{"formula": "hexagonal SiC (4H, P6₃mc) with 1.3×10²¹ V atoms/cm³ occupying 2.78% of the C positions", "case": "periodic array of neutral dopants, site beside 4 Si (hexagonal), at the undoped r2SCAN lattice, site symmetry m, no spin-orbit coupling", "xc": "HSE06 on r²SCAN geometries", "remark": "not checked against measurements; another form is close in energy, and other methods may prefer it", "calculated mean energy of the lowest majority-spin impurity band in the gap (above the valence band edge) [eV]": 0.31, "calculated bottom of the lowest majority-spin impurity band in the gap (above the valence band edge) [eV]": 0.22, "calculated top of the lowest majority-spin impurity band in the gap (above the valence band edge) [eV]": 0.42, "filling of the lowest majority-spin impurity band in the gap [%]": 100, "share on V of the lowest majority-spin impurity band in the gap [%]": 48, "share on V's neighbors of the lowest majority-spin impurity band in the gap [%]": 19}